Simulation summary

LAK on r2SCAN geometries run on amorphous InGaZnO4 of low density (4.75 g/cm³), Ga atom (bonded to 4 O at 1.83 to 1.88 Å), defect-free, quenched sample 1 (remark: such values missed their lab check; a learned potential made the glass) finished: gallium-71 quadrupolar coupling C_Q = -13.4 MHz